Computed values

[PET-MAD-S 1.6 (machine-learned potential)] Hf3Ti2In3 (Immm): polycrystalline shear modulus in the Voigt-Reuss-Hill approximation = 48.53 GPa, isotropic Young's modulus in the Voigt–Reuss–Hill (VRH) scheme = 124.3 GPa, Poisson's ratio νH in the Hill approximation = 0.281, polycrystalline longitudinal sound velocity = 4.004 km s⁻¹, isotropic aggregate VS = 2.211 km s⁻¹, Debye temperature from elastic constants = 268.5 K